Calculated properties

compound	space group	case	functional	remark	result
tetragonal InPd$_2$Th$_2$	#127	(100) facet, film thickness 7.8 Å	r2SCAN meta-GGA	-	surface energy 1.5 J/m2
hexagonal Al$_6$Sc$_2$Y	#191	(10$\bar{1}$0) facet, film thickness 13.4 Å	HSE06 hybrid DFT	-	density of states within about 0.2 eV of the Fermi energy 0.430 states/eV per atom
Sn5O6	P21/c	N substituting for O (site 3 of 3), 4.17% N	r2SCAN+rVV10	doubtful: the moment doesn't fit the electron count, so bands are partly filled on this k-mesh	total spin moment per cell 0.884 Bohr magnetons; max. atomic spin moment m$_s$ 0.187 Bohr magnetons
orthorhombic Cu$_4$Ni$_3$CoMo$_2$Nb$_6$	#42	-	DFT (PBEsol)	-	density of states within about 0.4 eV of the Fermi energy 0.977 states/eV per atom; spin polarization near the Fermi level -0.56 %; max. atomic spin moment m$_s$ 0.342 Bohr magnetons
SrTeF6	C2/m	-	DFT (PBEsol)	-	E$_f$ -2.8 eV atom⁻¹
tetragonal ordered In$_{0.2}$Ga$_{0.8}$P$_{0.4}$As$_{0.6}$	#119	(100) facet, film thickness 4.0 Å	HSE06 hybrid DFT	-	avg. NN distance r$_{NN}$ 2.376 Å; vertical distance between the film's topmost and bottommost nuclei 2.779 Å; minimum interatomic distance 2.290 Å
Mg3Y3Zn2Al	P-62m	-	r2SCAN+SOC	doubtful: it includes the strain energy of another functional's geometry	E$_f$ -0.3 eV atom⁻¹
tetragonal ordered TiPdNiIn$_{0.5}$Al$_{0.5}$	#115	Va$_{\mathrm{Pd}}^{×}$, 32-site supercell, all Δμ = 0 relative to the elemental phases	DFT (PBEsol)	-	defect formation energy 1.6 eV
trigonal Ta$_2$ScBa$_3$O$_9$	#164	-	r2SCAN meta-GGA	-	cell parameter a 5.814 Å; c-axis lattice parameter 7.123 Å
triclinic SnKH	#2	In$_{\mathrm{Sn}}$, 1/12 substitution	HSE06 hybrid DFT	-	calculated widest band gap in the vicinity of the Fermi level 0.485 eV; calculated energy gap between occupied and unoccupied states 0.485 eV; total spin moment per cell 1 Bohr magnetons; max. atomic spin moment m$_s$ 0.137 Bohr magnetons
orthorhombic Ni$_6$Pd$_5$Mn	#25	-	MACE-MPA-0 (machine-learned potential)	-	E$_f$ 0.0 eV atom⁻¹
monoclinic MnBaAs$_2$O$_8$	#12	H$_{\mathrm{i}}^{×}$, 36-atom supercell	r2SCAN+rVV10	not the ground state; doubtful	calculated widest band gap in the vicinity of the Fermi level 1.330 eV
orthorhombic Al$_4$CuNi$_4$Pt	#38	(010) facet, film thickness 5.7 Å	r2SCAN meta-GGA	-	density of states within about 0.2 eV of the Fermi energy 0.576 states/eV per atom
SrCaPt	F-43m	neutral Ca vacancy, 48-atom cell	mBEEF	-	calculated energy gap between occupied and unoccupied states 0.000 eV
rhombohedral PtCoSr$_3$O$_6$	#167	Fe$_{\mathrm{Co}}$, 1/4 substitution	DFT (PBEsol)	-	total spin moment per cell 13 Bohr magnetons
Zr3Co2PdAl3	P31m	neutral Pd-on-Al antisite, 27-atom cell	DFT-LDA	-	density of states within about 0.4 eV of the Fermi energy 0.683 states/eV per atom
tetragonal AlAu$_3$Mn$_2$	#99	(110) facet, film thickness 4.8 Å	optB88-vdW	-	magnetization M 1.4 Bohr magnetons per atom
trigonal Ga$_6$Zr$_{10}$C	#162	B$_{\mathrm{i}}^{×}$, 34-site supercell, all Δμ = 0 relative to the elemental phases	r2SCAN+SOC	doubtful: it includes the strain energy of another functional's geometry	defect formation energy -1.1 eV
NaGeP	R3m	Li substituting for Na, 1 in 16	r2SCAN meta-GGA	-	cell parameter a 3.632 Å; c-axis lattice parameter 16.96 Å; mean distance between the dopant and its 14 nearest neighbours 3.348 Å; relative change in volume per atom -0.559 %
rhombohedral ordered Mg$_{0.25}$Cd$_{0.125}$Zn$_{0.625}$O	#160	Mg$_{\mathrm{Zn}}^{×}$ (site 2 of 5), 48-site supercell, all Δμ = 0 relative to the elemental phases	DFT-LDA	doubtful: it includes the strain energy of another functional's geometry	defect formation energy -2.1 eV
MgHfZn11	P-1	-	optB88-vdW	-	density of states within about 0.4 eV of the Fermi energy 0.225 states/eV per atom
PbGeSe2	Cm	-	LDA (VWN)	doubtful: it includes the strain energy of another functional's geometry	ΔE$_{mix}$ vs. R$\bar{3}$m GeSe and R$\bar{3}$m PbSe 39.07 meV/atom
CsK11Ga12H12	P1	far pair	r2SCAN meta-GGA	-	E(pair) − E(isolated defects) -0.009 eV
tetragonal AuCo$_2$Hf$_2$	#127	-	DFT (PBEsol)	-	density of states within about 0.2 eV of the Fermi energy 0.928 states/eV per atom; Voigt–Reuss–Hill shear modulus 63.38 GPa; VRH Young's modulus 170.1 GPa; elastic stiffness c11 254.2 GPa; elastic stiffness c12 140.4 GPa; elastic stiffness c13 153.6 GPa